{"compound": "Sc₂ZrMo₂C₅", "space_group": "R3m", "method": "anisotropic Eliashberg theory in PBEsol", "Tc (aniso. Eliashberg) [K]": 19.5}
{"compound": "LiInGa₂", "space_group": "P4/mmm", "method": "anisotropic Eliashberg theory in PBEsol", "Tc (aniso. Eliashberg) [K]": 4.5}